{"formula": "intermetallic TiTaWAl", "case": "(110)-oriented film, ~12 Å thick, outermost Al replaced by Ga", "xc": "HSE", "work function Φ [eV]": 4.89}
{"formula": "AuAgSb (gold silver antimonide)", "sg": "F-43m, cubic", "case": "(110) slab, 13.6-Å-thick slab", "xc": "r²SCAN", "work function Φ [eV]": 4.79}
{"formula": "U2N2Te(101) surface", "sg": "I4/mmm, tetragonal", "case": "3.7-Å-thick slab", "xc": "PBEsol+SOC", "work function Φ [eV]": 2.56}
{"formula": "TiCo2Si (titanium cobalt silicide)", "case": "(110)-oriented film, ~8 Å thick, outermost Co replaced by Fe", "xc": "HSEsol", "work function Φ [eV]": 4.62}